{"compound": "CaNi2Si", "space_group": "P63/mmc", "method": "LAK", "remark": "not checked against measurements", "Fermi surface area summed over both spins [Å⁻²]": 29.9, "mean Fermi velocity [×10⁵ m/s]": 6.19, "density of states at the Fermi level [states/(eV atom)]": 0.543}
{"compound": "cubic ZrN", "method": "LAK", "remark": "not checked against measurements", "Fermi surface area summed over both spins [Å⁻²]": 45.7, "mean Fermi velocity [×10⁵ m/s]": 10.8, "density of states at the Fermi level [states/(eV atom)]": 0.324}
{"compound": "L10 PtCd", "method": "DFT-r2SCAN", "remark": "not checked against measurements", "Fermi surface area summed over both spins [Å⁻²]": 27.1, "mean Fermi velocity [×10⁵ m/s]": 12.2, "density of states at the Fermi level [states/(eV atom)]": 0.261}
{"compound": "Cu", "method": "r2SCAN (VASP)", "remark": "not checked against measurements", "Fermi surface area summed over both spins [Å⁻²]": 46.5, "mean Fermi velocity [×10⁵ m/s]": 11.5, "density of states at the Fermi level [states/(eV atom)]": 0.286}
{"compound": "CrB-type TaB", "method": "DFT-r2SCAN", "remark": "not checked against measurements", "Fermi surface area summed over both spins [Å⁻²]": 21.1, "mean Fermi velocity [×10⁵ m/s]": 7.85, "density of states at the Fermi level [states/(eV atom)]": 0.198}
{"compound": "tetragonal WSi2", "space_group": "I4/mmm", "method": "DFT-r2SCAN", "remark": "not checked against measurements", "Fermi surface area summed over both spins [Å⁻²]": 5.94, "mean Fermi velocity [×10⁵ m/s]": 7.82, "density of states at the Fermi level [states/(eV atom)]": 0.0640}
{"compound": "V2AlC MAX phase", "space_group": "P63/mmc", "method": "DFT-r2SCAN", "remark": "not checked against measurements", "Fermi surface area summed over both spins [Å⁻²]": 26.4, "mean Fermi velocity [×10⁵ m/s]": 3.96, "density of states at the Fermi level [states/(eV atom)]": 0.626}
{"compound": "YNi4B", "space_group": "P6/mmm", "method": "DFT-PBEsol", "remark": "not checked against measurements", "Fermi surface area summed over both spins [Å⁻²]": 19.9, "mean Fermi velocity [×10⁵ m/s]": 4.16, "density of states at the Fermi level [states/(eV atom)]": 0.379}
{"compound": "CsCl-type OsAl", "method": "DFT-r2SCAN", "remark": "not checked against measurements", "Fermi surface area summed over both spins [Å⁻²]": 54.7, "mean Fermi velocity [×10⁵ m/s]": 8.44, "density of states at the Fermi level [states/(eV atom)]": 0.621}
{"compound": "Y2Rh3Ge", "space_group": "R-3m", "method": "DFT-PBEsol", "remark": "not checked against measurements", "Fermi surface area summed over both spins [Å⁻²]": 23.6, "mean Fermi velocity [×10⁵ m/s]": 5.03, "density of states at the Fermi level [states/(eV atom)]": 0.575}
{"compound": "L10 PdZn", "space_group": "P4/mmm", "method": "DFT-HSE06", "remark": "not checked against measurements", "Fermi surface area summed over both spins [Å⁻²]": 27.6, "mean Fermi velocity [×10⁵ m/s]": 14.2, "density of states at the Fermi level [states/(eV atom)]": 0.175}
{"compound": "L12 TiIr3", "method": "RPBE", "remark": "not checked against measurements", "Fermi surface area summed over both spins [Å⁻²]": 38.4, "mean Fermi velocity [×10⁵ m/s]": 5.50, "density of states at the Fermi level [states/(eV atom)]": 0.793}